DFT results

Pb2ZrTiO6 in R3m, no. 160, Pd-on-Zr substitution by r2SCAN (remark: the spin is unsure; this charge state isn't settled) -> Pd local moment for q = -2 (PAW sphere) 1.32 μB